Calculated properties

Within r2SCAN on HSE06 geometries, the $\mathrm{Be_{C}}$–$\mathrm{V_{C}}$ pair in carbon (Fd$\bar{3}$m) (charge -2, spin 1, about C3v symmetry, nucleus: C with 4 C at 1.54 to 1.56 Å, 2.47 Å from the atom with the most spin, mean of 3 alike) (remark: in a test radical the isotropic part was over 25% off the all-electron value) is found to have a ¹³C isotropic hyperfine parameter a$_{iso}$ of 13.2 MHz and an anisotropic ¹³C HFC A$_{aniso}$ (A∥ = A$_{iso}$ + 2A_aniso) of 1.76 MHz.
The $\mathrm{Cl_{C}}$–$\mathrm{Ti_{Si}}$ pair in 4H-silicon carbide (P6$_3$mc) (4H polytype, charge 0, spin 1/2, on the quasi-cubic site of C and the quasi-cubic site of Si, about Cs symmetry, nucleus: C with 3 Si at 1.84 to 1.87 Å and 1 Ti at 1.96 Å, 1.96 Å from the atom with the most spin) was studied in r2SCAN on HSE06 geometries (remark: the ground state is unsure; in a test radical the isotropic part was over 25% off the all-electron value), where its ¹³C isotropic hyperfine parameter a$_{iso}$ equals -10.2 MHz and its anisotropic ¹³C HFC A$_{aniso}$ (A∥ = A$_{iso}$ + 2A_aniso) equals 0.48 MHz.